Computed values

Compound	Space group	Case	Method	Result
Rh1 Te2 Y6	P31m	point defect Cl$_\text{Te}$, 1 in 6	HSE06	substitution energy 1.0 eV
Al1 C2 Cr4 In1	P-6m2	point defect C$_\text{Al}$ (q = 0), 32-atom cell	PBEsol	mean radial shift ⟨Δr⟩ of the defect's first neighbours (negative if inward) -0.021 Å; largest atomic shift in the host crystal 0.120 Å